First-principles data

1. Cd2 Mg2 S3 Te1 (Cm): SOGGA CBM effective mass 0.17 m_e
2. Cu2 La1 S2 Te2 Y1 (Pc): HSE Debye temperature from elastic constants 261.1 K
3. Ge1 Si10 Sn1 (P3m1), Mg_{Sn}, site fraction 1/4: GAM theoretical HOMO-LUMO gap 0.000 eV
4. Ge2 Si4 Sn1 (R3m), V_{Si}^{0} (site 2 of 8), relative to the pure elements, supercell of 42 atoms: DFT-LDA (remark: doubtful: it includes the strain energy of another functional's geometry) defect formation energy 1.71 eV
5. In1 Ni1 Y2, (110) slab, ~7 Å thick, indexed on the ordered crystal's axes, outermost In replaced by Ga: r²SCAN electronic DOS in a window of about ±0.2 eV centered on the Fermi energy 0.757 states/eV per atom
6. Ca3 Si4 Zn2(010) surface (C2/m), 4.1 Å thick: SOGGA (remark: doubtful: it includes the strain energy of another functional's geometry) specific surface energy 1.08 J m-2
7. Hg1 Rb1 Sb1 Se3 (P21/c), Au_{Hg}, site fraction 1/4: r²SCAN substitution energy 1.13 eV
8. Al2 Se1 Te1 (P3m1), Cd_{Al} (site 2 of 4), site fraction 1/16: PBEsol+D3(BJ) (remark: doubtful: the moment doesn't fit the electron count, so bands are partly filled on this k-mesh) theoretical maximum gap around the Fermi energy 0.564 eV, theoretical HOMO-LUMO gap 0.000 eV
9. CaCu8As4 (I4/m), (101) surface, 3.6 Å film: r²SCAN electronic DOS in a window of about ±0.2 eV centered on the Fermi energy 0.527 states/eV per atom
10. S4 V5 (I4/m), I_{S}, site fraction 1/12: DFT-LDA (remark: doubtful: it includes the strain energy of another functional's geometry) substitution energy 3.16 eV
11. LiAgSO4 (I-4): GGA-PBEsol theoretical maximum gap around the Fermi energy 2.716 eV, theoretical HOMO-LUMO gap 2.716 eV
12. Ga12 Mn1 (Im-3), Cu_{Mn}, site fraction 1/4: r2SCAN+rVV10 (remark: doubtful) total spin moment ms of the cell 8.87 μB
13. Ge2SeTe, Br substituting for Se in a sheet, under +0.75% of biaxial strain in its plane, 11.1% Br: DFT-LDA (remark: doubtful) work function φ 3.58 eV
14. MgYSc4Se8 (R3m), neutral Mg-on-Se antisite (next to 1 Mg and 3 Sc), 28-atom cell: GGA-PBEsol electronic DOS in a window of about ±0.4 eV centered on the Fermi energy 0.587 states/eV per atom
15. Se10 Sn4 Ti1 (P-3m1): HSE06+D3(BJ) theoretical maximum gap around the Fermi energy 0.800 eV, theoretical HOMO-LUMO gap 0.800 eV
16. Li2Sn2Se3 (P-1), Pb substituting for Sn, 1 in 10: DD-PBE0 (remark: doubtful: the cells may differ in a second way, such as a distortion that only some of them made, so their differences needn't come from the stated change) theoretical maximum gap around the Fermi energy 0.724 eV, theoretical HOMO-LUMO gap 0.724 eV
17. stannite-type Cu2HgSnSe4, Ta_{Sn}, site fraction 1/4: r2SCAN+rVV10 (remark: doubtful: it includes the strain energy of another functional's geometry) substitution energy -0.02 eV
18. C1 N2 O3 Ti6 (P-1), V_{N}^{0}, relative to the pure elements, supercell of 36 atoms: GGA-PBEsol (remark: doubtful: it relaxed to a cell whose proportions differ from the given one's by over 8%) defect formation energy 3.96 eV
19. Ir1 Pd2 Te6(10-10) surface (P-31m), 12.3 Å thick: r2SCAN+SOC work function φ 4.81 eV
20. Ag1 Cu2 Mg1(100) surface (I-4m2), 7.7 Å thick: r²SCAN (remark: doubtful) electronic DOS in a window of about ±0.2 eV centered on the Fermi energy 0.303 states/eV per atom
21. Cs1 F6 Fe1 Ga1 (P312), V_{F}^{0}, relative to the pure elements, supercell of 27 atoms: r2SCAN+rVV10 (remark: doubtful: it includes the strain energy of another functional's geometry) defect formation energy 5.28 eV
22. TiAl2 (Cmmm), Sb substituting for Ti, 1 in 12: MVS electronic DOS in a window of about ±0.4 eV centered on the Fermi energy 0.436 states/eV per atom
23. Cu1 Ge1 Zr1(001) surface (P4/nmm), 6.7 Å thick: HSE work function φ 3.30 eV
24. hexagonal ZrP (P63/mmc), Nb substituting for Zr, 1 in 16: MACE-MPA-0 (machine-learned potential) substitution energy 1.36 eV